{"compound": "Si2N2O", "space_group": "Cmc21", "system": "Sb on Si's site, net spin 1 μB at charge -2 and 0 μB at charge -3, in a metastable form at charge -3", "method": "HISS", "remark": "one charge is never the lowest (negative U); the same atoms are lower as another defect; such values missed their lab check", "relaxation energy (charge -2, from the geometry of charge -3) [eV]": 1.38, "Huang Rhys factor (charge -2, from the geometry of charge -3)": 34, "effective phonon energy (charge -2, along the -2/-3 configuration coordinate) [meV]": 35, "relaxation energy (charge -3, from the geometry of charge -2) [eV]": 1.46, "Huang Rhys factor (charge -3, from the geometry of charge -2)": 39, "effective phonon energy (charge -3, along the -2/-3 configuration coordinate) [meV]": 33}
{"compound": "amorphous gallium zinc oxide with an atomic Ga:Zn ratio of 1:5", "system": "H atom (of a hydroxyl; nearest O at 0.968 and 2.20 Å; its O has Zn at 2.01 Å (which has 4 O), Zn at 2.03 Å (4 O), Zn at 2.07 Å (4 O)) at interstitial H (charge +1; as a hydroxyl; nearest metals Zn at 2.3 Å, Zn at 2.5 Å, Zn at 2.5 Å, Zn at 2.6 Å and Zn at 2.7 Å)", "method": "LAK on r2SCAN geometries", "remark": "such values missed their lab check, which had only other elements; a learned potential made the glass", "quadrupole coupling C_Q of ²H [MHz]": 0.292, "field-gradient asymmetry η": 0.02}
{"compound": "orthorhombic TiSi", "space_group": "Pnma", "system": "Pt diffusing by the vacancy mechanism, substituting for Si, with an Si vacancy partner, cell setting b < c < a", "method": "RPBE on r2SCAN geometries", "remark": "the same calculation in r2SCAN missed its lab check; an upper bound", "activation energy of diffusion at a fixed vacancy concentration [eV]": 2.69}
{"compound": "monoclinic HfO2", "system": "O-site vacancy next to S at the O position, O sites: CN = 3 to Hf, d_avg = 2.08 Å, and CN = 3 to Hf, d_avg = 2.08 Å, M = 0 μB (q = +2), 1 μB (q = +1), metastable at q = +1", "method": "DD-r2SCAN", "remark": "it has rearranged away from the named sites; such values missed their lab check", "emission width at 0 K (electron capture at charge +2) [eV]": 0.42}